wurtzite-structured Ga0.67Sc0.33N(0001) thin film with hafnium (0001) top and bottom electrodes shorted together, 8 cation planes thick, ordered alloy with zigzag chains of the rarer cation, hcp Hf strained to fit the film, single domain, at the interface that the polarization points away from
functional: r²SCAN+rVV10
remark: not checked against measurements; an interface reacted; the film reconstructed here
number of contacts per unit area between film N and electrode Hf atoms: 52.8 per nm²
length of the shortest contact between nitrogen in the film and hafnium in the electrode: 2.04 angstrom
mean interfacial bond length between film N and electrode Hf: 2.22 angstrom
number of contacts per unit area between film Ga and electrode Hf atoms: 21.1 per nm²
length of the shortest contact between gallium in the film and hafnium in the electrode: 2.77 angstrom
mean interfacial bond length between film Ga and electrode Hf: 2.92 angstrom